Relaxed structures from a DFT study of the reaction Si-H* + SiH3(NiPr2) → Si-SiH3* + HNiPr2 (ligand exchange on a hydrogen-ended surface) on 4H-SiC(0001), with one H on each top Si atom

They can include metastable forms, forms that only their symmetry keeps from distorting, and reference structures, such as a clean host or a free molecule. Many lattices were held, and may come from another functional. Learned potentials proposed many of the starting structures, and made any amorphous part.

A slab (54 C, 41 H, 1 N and 49 Si atoms), relaxed in r2SCAN+rVV10 with the first 36 atoms held:
145
Lattice="10.6518 0 0 -5.3259 9.2248 0 0 0 30" pbc="T T F"
H 0 0 6
H 5.326 0 6
H 2.663 1.537 6
H 7.989 1.537 6
H 0 3.075 6
H 5.326 3.075 6
H -2.663 4.612 6
H 2.663 4.612 6
H 0 6.15 6
H 5.326 6.15 6
H -2.663 7.687 6
H 2.663 7.687 6
C 0 0 7.098
C 5.326 0 7.098
C 2.663 1.537 7.098
C 7.989 1.537 7.098
C 0 3.075 7.098
C 5.326 3.075 7.098
C -2.663 4.612 7.098
C 2.663 4.612 7.098
C 0 6.15 7.098
C 5.326 6.15 7.098
C -2.663 7.687 7.098
C 2.663 7.687 7.098
Si 3.551 0 7.729
Si 8.877 0 7.729
Si 0.888 1.537 7.729
Si 6.214 1.537 7.729
Si -1.775 3.075 7.729
Si 3.551 3.075 7.729
Si 0.888 4.612 7.729
Si 6.213 4.612 7.729
Si -1.775 6.15 7.729
Si 3.551 6.15 7.729
Si -4.438 7.687 7.729
Si 0.888 7.687 7.729
C 3.551 0 9.616
C 8.877 0 9.616
C 0.888 1.537 9.616
C 6.214 1.537 9.616
C -1.775 3.075 9.616
C 3.551 3.075 9.616
C 0.888 4.612 9.616
C 6.214 4.612 9.616
C -1.775 6.15 9.616
C 3.551 6.149 9.616
C -4.438 7.687 9.616
C 0.888 7.687 9.616
Si 0 0 10.246
Si 5.326 0 10.246
Si 2.663 1.537 10.245
Si 7.989 1.537 10.245
Si 0 3.074 10.245
Si 5.326 3.075 10.245
Si -2.663 4.612 10.246
Si 2.663 4.612 10.246
Si 0 6.15 10.245
Si 5.326 6.149 10.245
Si -2.663 7.687 10.246
Si 2.663 7.687 10.245
C 0.001 -0.001 12.129
C 5.326 -0.001 12.13
C 2.664 1.538 12.13
C 7.989 1.536 12.129
C 0 3.074 12.129
C 5.326 3.074 12.129
C -2.663 4.612 12.129
C 2.663 4.612 12.129
C 0 6.149 12.129
C 5.326 6.149 12.129
C -2.663 7.687 12.13
C 2.663 7.686 12.129
Si 1.775 0 12.764
Si -0.887 1.536 12.763
Si 4.439 1.537 12.764
Si 1.776 3.075 12.764
Si 7.102 3.073 12.762
Si -0.888 4.612 12.763
Si 4.439 4.612 12.764
Si -3.551 6.149 12.764
Si 1.775 6.149 12.763
Si -0.888 7.687 12.764
Si 4.439 7.687 12.765
Si 1.776 9.223 12.764
C 1.775 0.001 14.656
C 7.102 -0.001 14.657
C -0.888 1.536 14.656
C 4.439 1.536 14.658
C 1.775 3.074 14.657
C 7.102 3.072 14.652
C -0.887 4.611 14.656
C 4.439 4.612 14.657
C -3.55 6.149 14.658
C 1.775 6.15 14.654
C -0.887 7.687 14.657
C 4.439 7.686 14.657
Si 0.001 0 15.275
Si 5.327 -0.001 15.273
Si 2.663 1.537 15.275
Si 7.989 1.537 15.272
Si 0 3.073 15.271
Si 5.328 3.074 15.271
Si 2.662 4.613 15.27
Si 7.989 4.608 15.269
Si 0 6.149 15.273
Si 5.326 6.149 15.278
Si -2.663 7.689 15.271
Si 2.663 7.686 15.274
H 0.003 0.001 16.764
H 2.663 1.537 16.766
H 7.986 1.539 16.763
H -0.002 3.073 16.762
H 5.339 3.074 16.761
H 2.655 4.619 16.759
H 7.988 4.592 16.757
H 0.002 6.147 16.765
H 5.324 6.147 16.77
H -2.66 7.701 16.76
H 2.661 7.684 16.764
H 0.002 9.223 16.764
H -3.11 6.236 18.419
H 3.925 3.812 18.547
H 4.103 8.032 18.91
H 2.611 6.02 18.991
H 6.392 4.172 19.267
H -2.092 5.112 19.326
H -4.205 8.114 19.319
C -2.932 5.807 19.407
C 3.943 3.7 19.635
N 5.247 5.817 19.824
Si 5.175 7.546 19.812
H 4.761 3.025 19.894
H 3.011 3.219 19.945
C 6.506 5.05 19.921
C 2.769 5.842 20.06
H -2.635 6.614 20.083
C 4.06 5.069 20.3
H 1.927 5.258 20.438
H 2.75 6.806 20.576
H 4.904 8.147 21.154
C 6.787 4.553 21.34
H 7.729 3.998 21.363
H 4.144 4.914 21.389
H 6.006 3.89 21.718
H 6.875 5.401 22.026

A slab (54 C, 41 H, 1 N and 49 Si atoms), relaxed in r2SCAN+rVV10 with the first 36 atoms held:
145
Lattice="10.6518 0 0 -5.3259 9.2248 0 0 0 30" pbc="T T F"
H 0 0 6
H 5.326 0 6
H 2.663 1.537 6
H 7.989 1.537 6
H 0 3.075 6
H 5.326 3.075 6
H -2.663 4.612 6
H 2.663 4.612 6
H 0 6.15 6
H 5.326 6.15 6
H -2.663 7.687 6
H 2.663 7.687 6
C 0 0 7.098
C 5.326 0 7.098
C 2.663 1.537 7.098
C 7.989 1.537 7.098
C 0 3.075 7.098
C 5.326 3.075 7.098
C -2.663 4.612 7.098
C 2.663 4.612 7.098
C 0 6.15 7.098
C 5.326 6.15 7.098
C -2.663 7.687 7.098
C 2.663 7.687 7.098
Si 3.551 0 7.729
Si 8.877 0 7.729
Si 0.888 1.537 7.729
Si 6.214 1.537 7.729
Si -1.775 3.075 7.729
Si 3.551 3.075 7.729
Si 0.888 4.612 7.729
Si 6.213 4.612 7.729
Si -1.775 6.15 7.729
Si 3.551 6.15 7.729
Si -4.438 7.687 7.729
Si 0.888 7.687 7.729
C 8.877 0 9.616
C 0.887 1.536 9.616
C 6.213 1.538 9.616
C -1.776 3.076 9.616
C 3.551 3.076 9.616
C 0.889 4.612 9.616
C 6.213 4.613 9.617
C -1.775 6.15 9.616
C 3.552 6.15 9.617
C 0.889 7.687 9.616
C 6.213 7.686 9.617
C -1.776 9.223 9.616
Si 5.326 0 10.244
Si 2.663 1.538 10.243
Si 7.989 1.537 10.243
Si 0 3.075 10.243
Si 5.326 3.077 10.247
Si -2.665 4.614 10.248
Si 2.665 4.614 10.248
Si 0 6.15 10.244
Si -2.665 7.685 10.248
Si 2.666 7.686 10.248
Si 5.325 9.222 10.247
Si 5.327 6.15 10.253
C 5.326 0 12.127
C 2.664 1.539 12.126
C 7.989 1.536 12.126
C -0.001 3.075 12.126
C 5.326 3.078 12.13
C 2.665 4.615 12.132
C 7.986 4.614 12.133
C 5.327 6.149 12.136
C -0.001 6.15 12.128
C -2.666 7.685 12.133
C 2.667 7.686 12.132
C 5.325 9.221 12.131
Si 1.774 0.001 12.756
Si 4.439 1.539 12.759
Si 9.764 1.535 12.758
Si 1.776 3.076 12.756
Si 7.101 3.074 12.756
Si -0.889 4.613 12.759
Si 4.443 4.62 12.784
Si 7.091 6.149 12.789
Si 1.776 6.152 12.759
Si -0.889 7.687 12.759
Si 4.445 7.678 12.787
Si 1.777 9.224 12.759
C 1.773 0.003 14.648
C 1.772 3.071 14.649
C 7.101 3.074 14.648
C 7.099 0.003 14.652
C -0.89 1.54 14.653
C 4.437 1.534 14.654
C -0.883 4.611 14.653
C 4.44 4.613 14.672
C 7.096 6.149 14.684
C 1.776 6.153 14.656
C -0.884 7.688 14.653
C 4.443 7.681 14.676
Si 2.668 4.609 15.247
Si 5.327 0 15.262
Si 2.661 1.537 15.258
Si 7.987 1.54 15.259
Si 0 3.074 15.26
Si 5.324 3.08 15.255
Si -2.664 4.614 15.255
Si 0.001 6.15 15.26
Si -2.666 7.688 15.251
Si 2.673 7.693 15.258
Si 5.321 9.219 15.256
Si 5.321 6.142 15.513
H 0.016 0.038 16.749
H 5.361 3.042 16.75
H 8.012 4.546 16.746
H 2.61 4.599 16.737
H -2.637 7.768 16.741
H 2.659 1.539 16.755
H 7.986 1.541 16.756
H 0.003 3.075 16.757
H -0.003 6.15 16.759
H 2.637 7.719 16.753
H 0.001 9.224 16.759
H 5.255 5.916 17.932
H -2.858 6.401 18.052
H 3.814 3.755 18.158
H 2.703 6.207 18.263
H 4.19 8.338 18.683
H 6.559 4.292 18.771
H -4.047 8.33 18.863
H -1.954 5.272 19.049
C -2.8 5.962 19.046
N 5.322 5.949 19.052
C 3.973 3.83 19.233
C 2.812 6.044 19.335
C 6.601 5.183 19.407
Si 5.351 7.758 19.363
H 4.843 3.224 19.491
H 3.103 3.393 19.73
C 4.09 5.283 19.664
H 1.963 5.442 19.668
H -2.593 6.754 19.773
H 2.749 7.008 19.844
H 4.252 5.334 20.746
H 5.244 7.89 20.838
C 6.661 4.785 20.875
H 7.636 4.327 21.055
H 5.9 4.064 21.173
H 6.587 5.663 21.524

A slab (54 C, 41 H, 1 N and 49 Si atoms), relaxed in r2SCAN+rVV10 with the first 36 atoms held:
145
Lattice="10.6518 0 0 -5.3259 9.2248 0 0 0 30" pbc="T T F"
H 0 0 6
H 5.326 0 6
H 2.663 1.537 6
H 7.989 1.537 6
H 0 3.075 6
H 5.326 3.075 6
H -2.663 4.612 6
H 2.663 4.612 6
H 0 6.15 6
H 5.326 6.15 6
H -2.663 7.687 6
H 2.663 7.687 6
C 0 0 7.098
C 5.326 0 7.098
C 2.663 1.537 7.098
C 7.989 1.537 7.098
C 0 3.075 7.098
C 5.326 3.075 7.098
C -2.663 4.612 7.098
C 2.663 4.612 7.098
C 0 6.15 7.098
C 5.326 6.15 7.098
C -2.663 7.687 7.098
C 2.663 7.687 7.098
Si 3.551 0 7.729
Si 8.877 0 7.729
Si 0.888 1.537 7.729
Si 6.214 1.537 7.729
Si -1.775 3.075 7.729
Si 3.551 3.075 7.729
Si 0.888 4.612 7.729
Si 6.213 4.612 7.729
Si -1.775 6.15 7.729
Si 3.551 6.15 7.729
Si -4.438 7.687 7.729
Si 0.888 7.687 7.729
C 8.877 -0.001 9.616
C 0.887 1.536 9.616
C 6.213 1.538 9.616
C -1.776 3.076 9.616
C 3.551 3.075 9.616
C 0.889 4.612 9.616
C 6.213 4.613 9.617
C -1.776 6.15 9.616
C 3.552 6.15 9.617
C 0.889 7.687 9.616
C 6.213 7.686 9.617
C -1.776 9.223 9.616
Si 5.326 0 10.244
Si 2.664 1.537 10.243
Si 7.989 1.537 10.243
Si 0 3.075 10.242
Si 5.326 3.077 10.246
Si 2.665 4.614 10.247
Si 7.987 4.614 10.248
Si 0 6.15 10.243
Si -2.665 7.686 10.248
Si 2.666 7.686 10.248
Si 5.326 9.222 10.248
Si 5.327 6.15 10.252
C 5.326 0 12.127
C 2.664 1.538 12.126
C 7.99 1.535 12.126
C 0 3.074 12.125
C 5.326 3.077 12.13
C 2.665 4.614 12.132
C 7.986 4.614 12.132
C -0.001 6.15 12.128
C 5.327 6.149 12.135
C -2.666 7.685 12.133
C 2.667 7.686 12.132
C 5.326 9.221 12.131
Si 1.774 0.001 12.757
Si -0.887 1.535 12.758
Si 4.44 1.539 12.759
Si 1.776 3.075 12.756
Si 7.101 3.074 12.755
Si -0.889 4.612 12.757
Si 4.444 4.62 12.783
Si 7.091 6.149 12.788
Si 1.776 6.151 12.759
Si -0.889 7.687 12.759
Si 4.445 7.678 12.787
Si 1.777 9.223 12.759
C 1.772 3.071 14.649
C 7.101 3.073 14.647
C 1.773 0.002 14.65
C 7.099 0.003 14.653
C -0.89 1.54 14.652
C 4.438 1.534 14.655
C -0.883 4.611 14.652
C 4.44 4.613 14.671
C 7.097 6.148 14.681
C 1.777 6.152 14.655
C -0.884 7.688 14.653
C 4.443 7.681 14.676
Si 2.669 4.609 15.246
Si 5.327 0 15.263
Si 2.662 1.536 15.257
Si 7.987 1.539 15.258
Si 0 3.074 15.26
Si 5.324 3.08 15.254
Si -2.664 4.612 15.252
Si 0.001 6.149 15.259
Si -2.665 7.685 15.251
Si 2.673 7.692 15.259
Si 5.32 9.219 15.257
Si 5.323 6.142 15.511
H 0.012 0.041 16.749
H 5.362 3.045 16.749
H 8.013 4.543 16.742
H 2.612 4.6 16.735
H -2.636 7.757 16.742
H 5.326 0 16.76
H 2.66 1.54 16.755
H 7.987 1.541 16.756
H 0.002 3.075 16.757
H -0.002 6.148 16.758
H 2.635 7.713 16.754
H 5.27 5.848 17.925
H -2.819 6.353 18.062
H 3.758 3.707 18.162
H 2.725 6.182 18.286
H 6.597 4.234 18.746
H 4.198 8.27 18.684
H -4.031 8.255 18.761
N 5.345 5.881 19.041
H -1.923 5.225 19.067
C -2.775 5.909 19.054
C 3.978 3.773 19.227
Si 5.387 7.695 19.321
H 4.863 3.169 19.427
C 6.627 5.117 19.393
C 2.837 5.995 19.355
C 4.114 5.223 19.663
H 1.987 5.389 19.675
H 3.14 3.328 19.769
H -2.585 6.698 19.789
H 2.78 6.948 19.885
H 4.289 5.267 20.743
H 5.339 7.845 20.797
C 6.679 4.698 20.856
H 7.66 4.252 21.039
H 5.927 3.961 21.137
H 6.586 5.565 21.518

A slab (54 C, 41 H, 1 N and 49 Si atoms), relaxed in r2SCAN+rVV10 with the first 36 atoms held:
145
Lattice="10.6518 0 0 -5.3259 9.2248 0 0 0 30" pbc="T T F"
H 0 0 6
H 5.326 0 6
H 2.663 1.537 6
H 7.989 1.537 6
H 0 3.075 6
H 5.326 3.075 6
H -2.663 4.612 6
H 2.663 4.612 6
H 0 6.15 6
H 5.326 6.15 6
H -2.663 7.687 6
H 2.663 7.687 6
C 0 0 7.098
C 5.326 0 7.098
C 2.663 1.537 7.098
C 7.989 1.537 7.098
C 0 3.075 7.098
C 5.326 3.075 7.098
C -2.663 4.612 7.098
C 2.663 4.612 7.098
C 0 6.15 7.098
C 5.326 6.15 7.098
C -2.663 7.687 7.098
C 2.663 7.687 7.098
Si 3.551 0 7.729
Si 8.877 0 7.729
Si 0.888 1.537 7.729
Si 6.214 1.537 7.729
Si -1.775 3.075 7.729
Si 3.551 3.075 7.729
Si 0.888 4.612 7.729
Si 6.213 4.612 7.729
Si -1.775 6.15 7.729
Si 3.551 6.15 7.729
Si -4.438 7.687 7.729
Si 0.888 7.687 7.729
C 8.877 0 9.617
C 0.886 1.536 9.616
C 6.213 1.538 9.615
C -1.777 3.077 9.617
C 3.551 3.075 9.615
C 0.888 4.612 9.615
C 6.213 4.614 9.617
C -1.775 6.15 9.617
C 3.553 6.15 9.617
C -4.439 7.687 9.617
C 0.89 7.686 9.617
C -1.776 9.223 9.616
Si 2.663 1.537 10.241
Si 7.989 1.538 10.244
Si -0.001 3.075 10.243
Si 5.327 3.077 10.245
Si -2.665 4.615 10.249
Si 2.664 4.613 10.245
Si 0 6.149 10.244
Si -2.665 7.685 10.249
Si 2.667 7.686 10.25
Si 0.001 9.223 10.242
Si 5.325 9.222 10.25
Si 5.327 6.152 10.253
C 2.663 1.538 12.124
C 7.989 1.537 12.128
C -0.002 3.075 12.126
C 5.327 3.077 12.128
C 2.663 4.614 12.127
C 7.985 4.616 12.135
C -0.001 6.149 12.127
C 5.326 6.153 12.137
C -2.666 7.685 12.133
C 2.668 7.686 12.136
C 0.001 9.223 12.124
C 5.325 9.22 12.135
Si 1.775 -0.001 12.759
Si 4.438 1.536 12.75
Si 9.764 1.535 12.76
Si 1.775 3.075 12.753
Si 7.103 3.077 12.758
Si -0.89 4.613 12.76
Si 4.442 4.621 12.771
Si 1.775 6.15 12.758
Si 7.091 6.151 12.793
Si -0.889 7.686 12.759
Si 4.444 7.679 12.797
Si 1.777 9.224 12.759
C 1.778 0.002 14.647
C 4.436 1.53 14.641
C 1.771 3.071 14.648
C 7.099 0.003 14.652
C -0.891 1.541 14.654
C 7.101 3.078 14.656
C -0.886 4.612 14.655
C 4.436 4.612 14.653
C 1.776 6.149 14.653
C 7.093 6.153 14.69
C -0.882 7.687 14.651
C 4.443 7.682 14.7
Si 5.316 3.076 15.226
Si 2.668 4.607 15.235
Si 0.005 0.005 15.269
Si 5.327 0 15.259
Si 2.664 1.535 15.253
Si 7.987 1.538 15.262
Si -0.002 3.075 15.263
Si -2.663 4.621 15.269
Si 0.002 6.149 15.263
Si -2.659 7.69 15.267
Si 2.662 7.69 15.271
Si 5.315 6.126 15.49
H 2.676 1.544 16.75
H 5.301 3.05 16.714
H 2.653 4.594 16.732
H 5.325 0.01 16.754
H 0.056 0.091 16.755
H 7.983 1.539 16.759
H 0.006 3.08 16.758
H -2.629 4.589 16.764
H 0.004 6.148 16.758
H 2.582 7.698 16.759
H -2.609 7.758 16.752
H 4.366 4.438 17.87
H 4.489 7.691 17.908
H -3.802 6.603 18.133
H 6.57 4.082 18.26
Si 5.382 6.59 18.325
H 4.926 2.101 18.548
H 2.208 5.997 18.479
H 2.346 3.404 18.615
N 4.711 4.829 18.756
C 5.921 3.969 19.136
H 6.555 1.939 19.191
C 5.614 2.486 19.302
C 2.63 6.024 19.488
C 2.709 3.552 19.637
H 3.14 6.975 19.634
C 3.541 4.828 19.735
H 5.357 6.894 19.822
H 3.232 2.653 19.95
H 7.041 5.499 20.234
H 1.798 5.977 20.194
H 5.219 2.264 20.297
H 1.831 3.667 20.277
C 6.661 4.486 20.359
H 7.512 3.821 20.53
H 3.993 4.921 20.725
H 6.038 4.455 21.256

A slab (54 C, 41 H, 1 N and 49 Si atoms), relaxed in r2SCAN+rVV10 with the first 36 atoms held:
145
Lattice="10.6518 0 0 -5.3259 9.2248 0 0 0 30" pbc="T T F"
H 0 0 6
H 5.326 0 6
H 2.663 1.537 6
H 7.989 1.537 6
H 0 3.075 6
H 5.326 3.075 6
H -2.663 4.612 6
H 2.663 4.612 6
H 0 6.15 6
H 5.326 6.15 6
H -2.663 7.687 6
H 2.663 7.687 6
C 0 0 7.098
C 5.326 0 7.098
C 2.663 1.537 7.098
C 7.989 1.537 7.098
C 0 3.075 7.098
C 5.326 3.075 7.098
C -2.663 4.612 7.098
C 2.663 4.612 7.098
C 0 6.15 7.098
C 5.326 6.15 7.098
C -2.663 7.687 7.098
C 2.663 7.687 7.098
Si 3.551 0 7.729
Si 8.877 0 7.729
Si 0.888 1.537 7.729
Si 6.214 1.537 7.729
Si -1.775 3.075 7.729
Si 3.551 3.075 7.729
Si 0.888 4.612 7.729
Si 6.213 4.612 7.729
Si -1.775 6.15 7.729
Si 3.551 6.15 7.729
Si -4.438 7.687 7.729
Si 0.888 7.687 7.729
C 8.877 0 9.617
C 0.886 1.536 9.616
C 6.213 1.538 9.615
C -1.777 3.077 9.616
C 3.551 3.075 9.615
C 0.888 4.612 9.615
C 6.213 4.614 9.617
C -1.775 6.15 9.616
C 3.552 6.15 9.618
C -4.439 7.687 9.617
C 0.89 7.686 9.617
C -1.776 9.223 9.616
Si 2.662 1.537 10.241
Si 7.988 1.538 10.244
Si -0.001 3.075 10.243
Si 5.326 3.077 10.245
Si -2.665 4.615 10.249
Si 2.664 4.613 10.245
Si 0.001 6.149 10.244
Si -2.665 7.685 10.249
Si 0.001 9.224 10.242
Si 5.325 9.222 10.249
Si 5.327 6.152 10.253
Si 2.667 7.687 10.251
C 2.662 1.538 12.123
C 7.988 1.538 12.127
C -0.002 3.075 12.126
C 5.327 3.077 12.128
C -2.666 4.617 12.135
C 2.663 4.614 12.128
C 0 6.149 12.128
C 5.326 6.152 12.138
C -2.666 7.684 12.133
C 2.668 7.686 12.137
C 0.001 9.223 12.124
C 5.324 9.221 12.135
Si 1.775 0 12.758
Si 7.102 -0.001 12.76
Si 4.438 1.536 12.75
Si 9.763 1.536 12.76
Si 1.774 3.075 12.753
Si 7.102 3.077 12.758
Si -0.89 4.613 12.761
Si 4.441 4.62 12.772
Si 1.775 6.151 12.76
Si 7.091 6.151 12.793
Si -0.888 7.686 12.759
Si 4.444 7.679 12.798
C 1.778 0.002 14.645
C 4.436 1.53 14.641
C 1.77 3.071 14.647
C 7.1 0.004 14.652
C -0.891 1.542 14.652
C 7.101 3.078 14.655
C -0.886 4.613 14.654
C 4.436 4.612 14.654
C 1.776 6.149 14.656
C 7.094 6.153 14.69
C -0.882 7.687 14.651
C 4.444 7.682 14.701
Si 5.316 3.076 15.226
Si 2.668 4.606 15.236
Si 0.005 0.008 15.268
Si 5.327 0 15.26
Si 2.663 1.535 15.252
Si 7.987 1.539 15.262
Si -0.002 3.076 15.263
Si -2.663 4.621 15.269
Si 0.001 6.15 15.264
Si -2.66 7.692 15.266
Si 2.663 7.691 15.273
Si 5.316 6.126 15.491
H 2.675 1.546 16.749
H 5.301 3.047 16.713
H 2.651 4.587 16.734
H 5.325 0.01 16.755
H 0.056 0.1 16.753
H 7.984 1.541 16.759
H 0.004 3.08 16.758
H -2.628 4.587 16.764
H 0.001 6.149 16.76
H 2.587 7.7 16.762
H -2.612 7.761 16.752
H 4.341 4.449 17.874
H 4.547 7.711 17.912
H -3.774 6.565 18.128
H 6.545 4.051 18.243
Si 5.409 6.582 18.322
H 4.846 2.106 18.549
H 2.211 6.004 18.465
H 2.355 3.399 18.673
N 4.705 4.832 18.756
H 6.489 1.902 19.141
C 5.9 3.947 19.123
C 5.565 2.469 19.285
C 2.641 6.06 19.468
H 3.159 7.012 19.579
C 2.705 3.591 19.692
C 3.545 4.864 19.744
H 5.391 6.88 19.82
H 3.217 2.705 20.053
H 7.055 5.45 20.221
H 1.816 6.042 20.183
H 5.194 2.247 20.288
H 1.819 3.74 20.314
C 6.66 4.443 20.342
H 7.502 3.763 20.498
H 4.007 4.985 20.727
H 6.046 4.414 21.246

A slab (54 C, 41 H, 1 N and 49 Si atoms), relaxed in r2SCAN+rVV10 with the first 36 atoms held:
145
Lattice="10.6518 0 0 -5.3259 9.2248 0 0 0 30" pbc="T T F"
H 0 0 6
H 5.326 0 6
H 2.663 1.537 6
H 7.989 1.537 6
H 0 3.075 6
H 5.326 3.075 6
H -2.663 4.612 6
H 2.663 4.612 6
H 0 6.15 6
H 5.326 6.15 6
H -2.663 7.687 6
H 2.663 7.687 6
C 0 0 7.098
C 5.326 0 7.098
C 2.663 1.537 7.098
C 7.989 1.537 7.098
C 0 3.075 7.098
C 5.326 3.075 7.098
C -2.663 4.612 7.098
C 2.663 4.612 7.098
C 0 6.15 7.098
C 5.326 6.15 7.098
C -2.663 7.687 7.098
C 2.663 7.687 7.098
Si 3.551 0 7.729
Si 8.877 0 7.729
Si 0.888 1.537 7.729
Si 6.214 1.537 7.729
Si -1.775 3.075 7.729
Si 3.551 3.075 7.729
Si 0.888 4.612 7.729
Si 6.213 4.612 7.729
Si -1.775 6.15 7.729
Si 3.551 6.15 7.729
Si -4.438 7.687 7.729
Si 0.888 7.687 7.729
C 8.876 0 9.616
C 0.887 1.536 9.616
C 6.213 1.538 9.616
C -1.776 3.076 9.616
C 3.551 3.075 9.616
C 0.889 4.612 9.616
C 6.213 4.613 9.617
C -1.775 6.15 9.616
C 3.552 6.15 9.617
C -4.439 7.687 9.617
C 0.889 7.687 9.616
C -1.776 9.224 9.616
Si 5.326 0 10.244
Si 2.663 1.537 10.244
Si 7.988 1.538 10.244
Si 0 3.075 10.243
Si 5.326 3.076 10.246
Si -2.664 4.613 10.247
Si 2.664 4.613 10.247
Si 0.001 6.15 10.245
Si 5.326 6.15 10.25
Si -2.663 7.686 10.247
Si 2.664 7.687 10.247
Si 5.325 9.224 10.247
C 5.326 0 12.126
C 2.662 1.536 12.126
C 7.988 1.538 12.127
C 0 3.075 12.125
C 5.325 3.077 12.131
C -2.664 4.614 12.132
C 2.664 4.613 12.131
C 0.002 6.15 12.127
C 5.326 6.15 12.135
C -2.664 7.685 12.132
C 2.665 7.687 12.132
C 5.325 9.223 12.131
Si 7.101 0.001 12.761
Si -0.889 1.538 12.76
Si 4.438 1.537 12.758
Si 1.775 3.074 12.759
Si 7.101 3.076 12.764
Si -0.886 4.613 12.76
Si 4.439 4.615 12.773
Si 1.776 6.149 12.765
Si 7.098 6.149 12.775
Si -0.886 7.687 12.761
Si 4.44 7.685 12.775
Si -3.552 9.223 12.762
C 4.437 1.535 14.647
C 1.773 3.071 14.649
C -0.883 4.613 14.649
C 7.1 0.003 14.651
C -0.891 1.541 14.65
C 7.101 3.076 14.657
C 4.437 4.612 14.668
C -3.55 6.149 14.673
C 1.777 6.149 14.659
C -0.883 7.688 14.652
C 4.439 7.688 14.673
C -3.552 9.222 14.654
Si -0.002 0.009 15.273
Si 5.326 0.001 15.267
Si 2.662 1.535 15.258
Si 7.988 1.538 15.27
Si 0 3.075 15.266
Si 5.323 3.069 15.269
Si -2.653 4.609 15.273
Si 2.657 4.605 15.275
Si 0.001 6.15 15.271
Si 5.325 6.148 15.337
Si -2.655 7.69 15.272
Si 2.657 7.692 15.274
H 2.662 1.525 16.748
H -0.004 0.046 16.761
H 5.326 0.009 16.758
H 7.988 1.535 16.762
H 5.315 3.044 16.757
H -0.001 3.078 16.756
H -2.617 4.594 16.76
H 2.634 4.578 16.763
H -0.005 6.151 16.762
H -2.626 7.706 16.761
H 2.632 7.713 16.762
Si 5.325 6.131 17.724
H 6.067 4.954 18.23
H 5.994 7.355 18.229
H 3.943 6.105 18.253
H 3.623 2.355 18.381
H 1.276 2.254 18.747
H 5.845 2.215 18.829
H 4.58 0.095 19.157
N 3.92 2.779 19.254
H 1.995 0.84 19.538
H 1.934 4.62 19.538
C 1.657 1.868 19.699
C 5.161 2.125 19.686
C 5.013 0.634 20.005
H 5.984 0.183 20.232
C 2.792 2.753 20.205
H 0.822 1.85 20.405
C 2.302 4.173 20.468
H 5.909 3.937 20.604
H 3.119 4.799 20.836
H 4.365 0.476 20.873
C 5.788 2.88 20.851
H 6.768 2.462 21.094
H 3.148 2.336 21.156
H 1.49 4.186 21.202
H 5.17 2.809 21.752
